r2SCAN predicts that monoclinic AgGa$_{4}$Bi [C2/m, monoclinic] has a heat of formation of 0.10 eV atom⁻¹.
r2SCAN+rVV10 predicts that In2SnS5 [P1] has a heat of formation of -0.51 eV atom⁻¹.
r2SCAN gives monoclinic Na$_{2}$PuS$_{3}$ [C2/m, monoclinic] a heat of formation of -1.70 eV atom⁻¹.
r2SCAN+U predicts that monoclinic Rb$_{3}$PuO$_{4}$ [P2/c, monoclinic] has a heat of formation of -2.28 eV atom⁻¹.
r2SCAN gives monoclinic Ba$_{2}$Pd$_{6}$AlSn [C2/m, monoclinic] a heat of formation of -0.65 eV atom⁻¹.
r2SCAN+U predicts that triclinic KFeAs$_{2}$O$_{7}$ [P-1, triclinic] has a heat of formation of -1.68 eV atom⁻¹.
r2SCAN predicts that tetragonal Ba$_{2}$LaRh$_{4}$Sb$_{3}$ [P-4m2, tetragonal] has a heat of formation of -0.85 eV atom⁻¹.
r2SCAN gives Ca3La2N4 [C2/m] a heat of formation of -1.13 eV atom⁻¹.
r2SCAN predicts that HfTa4Ru5 [P4/mmm] has a heat of formation of -0.44 eV atom⁻¹.
r2SCAN predicts that Na3U2NpS6 [C2/m] has a heat of formation of -1.81 eV atom⁻¹.
r2SCAN predicts that Nb6NiC4 [Cmcm] has a heat of formation of -0.60 eV atom⁻¹.
r2SCAN gives hexagonal MgNiAl$_{9}$ [P6$_{3}$/mmc, hexagonal] a heat of formation of -0.11 eV atom⁻¹.
r2SCAN predicts that tetragonal Sr$_{2}$Pd$_{3}$SnGe$_{4}$ [P-4m2, tetragonal] has a heat of formation of -0.61 eV atom⁻¹.
r2SCAN gives BaSrIr2 [Amm2] a heat of formation of -0.30 eV atom⁻¹.
r2SCAN gives Cs4Cd3F10 [I4/mmm] a heat of formation of -2.75 eV atom⁻¹.
r2SCAN gives tetragonal Sc$_{3}$TaRh$_{4}$ [P4/mmm, tetragonal] a heat of formation of -0.88 eV atom⁻¹.